Simulation summary

1. reaction Ir(EtCp)(cod)* → Ir(EtCp)* + cod* on Ir(100), cod: 1,5-cyclooctadiene: RPBE//rev-vdW-DF2 (remark: this method puts whole depositions too far uphill) reaction energy for separately adsorbed reactants and products -2.75 eV
2. freestanding (110)-oriented rutile TiO2 (P42/mnm) film 6 cation layers thick, unpassivated slab, 2×1 in-plane supercell, 2 La in place of Ti and 1 missing O per 38 Å², dopants in the second cation plane: LDA on r2SCAN+rVV10 geometries (remark: the same calculation in r2SCAN+rVV10 missed its lab check) energy change on moving La from the middle of the film to the given site (negative if favorable) -0.144 eV per La
3. HfSi(210) surface reaction CH3CCHC* → CH2CCHC* + H* (Si-terminated slab, cell edges b < c < a): harmonic transition-state theory on RPBE//rev-vdW-DF2 log10 kf(200 °C) in s⁻¹ 4.1, log10 kf(300 °C) in s⁻¹ 5.7, log10 kf(400 °C) in s⁻¹ 6.8, log10 of the reverse reaction rate per site in s⁻¹ at unit coverages and 300 °C 8.1
4. T-phase (P42/nmc) HfO2 (101) film with 6 layers of metal ions and vacuum on both sides, indexed to 3.6 Å × 3.6 Å × 5.2 Å, 2 H2O adsorbed on either face, 2 Y for Hf with 1 O vacancy per 45 Å² of cell area, dopants mid-slab: r2SCAN+rVV10 (remark: not checked against measurements; the doped film is only metastable) effective coordination number averaged over Y sites 7.6, mean Y bond distance 2.333 angstrom, ⟨q_Bader⟩ of Y 2.26 e, closest Y···Y contact distance 3.71 angstrom, shortest Y–V_O distance 4.06 angstrom, mean bond-vector change far from the dopant atoms 0.14 angstrom
5. H_i in a-In-Ga-O (In:Ga = 2:1), model 3 (180 atoms/cell): HSE06 (remark: a learned potential made the glass; the activation energy is too high, to judge by measurements) long-range migration barrier from the lowest-energy site, charge state +1 1.36 eV
6. cubic GaP, substitutional platinum impurity at the gallium site: HSE06 (remark: spin-orbit coupling matters here, and is left out; less sure for a partly filled d or f shell; a charge may not be stable) (−3/−2) defect level above the top of the valence band 2.19 eV, (−3/−2) defect level below the bottom of the conduction band 0.07 eV
7. the transition state of the gas-phase reaction CoCp(CO) + Si(OH)3(Si(OH)3) → Co(Si(OH)3)2Cp(CO), triplet path, step 1 of 2; second reactant: a molecular model of an oxygen vacancy, which is an Si-Si bond; surface modeled: silica: ωB97X-V (remark: another of the model's groups binds in the highest saddle, which may lie too low) interatomic distance for the Si–Si bond that undergoes cleavage 2.44 angstrom, Mayer bond order of the Si-Si bond cleaved in the reaction 0.68, Co···Si separation for the shorter bond made in the reaction 2.56 angstrom, Co-Si Mayer index, shorter of the reaction's new bonds 0.28, internuclear distance R(Co–Si) for the longer bond formed on going from reactants to products 2.68 angstrom, Mayer BO of the longer Co-Si bond created by the reaction 0.31
8. cation-deficient wurtzite ZnO with 4.17% of cation sites vacant to compensate Zr on 4.17% of cation sites, fully relaxed, single Zn44Zr2O48 SQS, single domain: r2SCAN+rVV10 (remark: this method missed its lab check) 33 component of the piezoelectric strain tensor d 17.5 pm/V, 31 component of the piezoelectric strain tensor d -8.1 pm/V, 15 component of the piezoelectric strain tensor d -14.6 pm/V, piezoelectric strain coefficient d33,f of a laterally clamped film, along c 7.59 pm/V
9. reaction MoCp(CO)2(NO)* → Mo(cyclo[CCHCHCHCH])(CO)2(NO)* + H* on Mo(321) precovered with 10.8 O per nm², simulation cell of 1.67 nm² in the surface plane: r2SCAN+rVV10//rev-vdW-DF2 (remark: the same calculation in rev-vdW-DF2 missed its lab check on clean surfaces' barriers; the barrier may be too high, as the path starts above the reactants' lowest state) activation energy from the adsorbed reactant 2.08 eV, saddle-point energy with respect to the gaseous reactant -1.56 eV, change in transition-state energy from the clean surface, with both energies relative to the gas 4.19 eV
10. bare InAs(110) surface, band of the symmetric Mo-O stretch of O bonded to In and Mo (one mode per cell) at the reacting site after the step MoO2Cl2 → MoO2Cl* + Cl*, lateral cell size 1.6 nm²: rev-vdW-DF2 (remark: not checked against measurements; the product may have lower forms) IR band intensity per simulation cell (electric field along the surface normal) 0.0 km/mol
11. OH-terminated α-cristobalite SiO2(101) with 4.9 single Si-OH groups per nm², band of the bend of OH bonded to Ta (one mode per cell) at the reacting site after the step Ta-O-H* + HfCl4 → Ta-O-HfCl3* + HCl (earlier: TaCl5 binds at O-H and loses Cl as HCl, then H2O replaces the grafted group's Cl with OH, releasing HCl (four times)), lateral cell size 1.6 nm²: rev-vdW-DF2 (remark: such values missed their lab check in r2SCAN+rVV10; the product may have lower forms) harmonic wavenumber 503 1/cm
12. (10-14)-oriented CoCl2 surface, ligand transfer Cl* + Al(CH3)3 → CH3* + AlCl(CH3)2, which hands CH3 to a top Co atom (originally bonded to 5 Cl), lateral cell area of 1.49 nm²: HSE06-D3(BJ)//r2SCAN+rVV10 (remark: not checked against measurements; its electronic state is in doubt) energy of the adsorbed products relative to the separated reactants, before desorption 0.01 eV, energy to desorb the gaseous product 0.75 eV
13. Al on Si's site near the interface of nitrided SiO2 on the polar faces of 4H-SiC, 0.5 Å into 4H-SiC from interface 1, Si face (0001) of 4H-SiC against nitrided SiO2: HSE06 (remark: one site in one model; this method missed its lab check) ε(0/-1) − E_VBM, 4H-SiC 0.21 eV
14. wurtzite ZnO [P63mc], Mo on Zn's site, net spin 1 μB at charge +3 and 2 μB at charge +2: HSE06 + one-dimensional multiphonon theory (remark: from an extrapolated curve; other routes probably dominate; such values missed their lab check badly, and real capture can be far faster) electron capture cross section by direct multiphonon emission at room temperature for the defect in charge state +3 1.6e-15 cm², electron capture cross section by direct multiphonon emission at 150 K for the defect in charge state +3 2.5e-15 cm², electron capture cross section by direct multiphonon emission at 450 K for the defect in charge state +3 1.3e-15 cm², electron capture coefficient Cn at room temperature by direct multiphonon capture, initial charge state +3 3.8e-08 cm³/s, Ea of the electron capture cross section around 300 K, defect initially in charge state +3 -0.01 eV
15. anatase TiO2 [I41/amd], vanadium (V, which isn't a vacancy) on Ti's site, net spin 0 μB at charge +1 and 1 μB at charge 0: HISS + one-dimensional multiphonon theory with HSE06 coupling (remark: the carrier changes its orbital on the way; the host also self-traps holes; such values missed their lab check badly, and real capture can be far faster) direct non-radiative multiphonon capture cross-section for holes at room temperature, defect initially in charge state 0 4.5e-20 cm²
16. WSi2 [I4/mmm], Cl trapped at a vacancy of W, Cl next to 5 Si: r²SCAN (remark: rough, from a coarse k-mesh) relaxation volume 9.3 Å³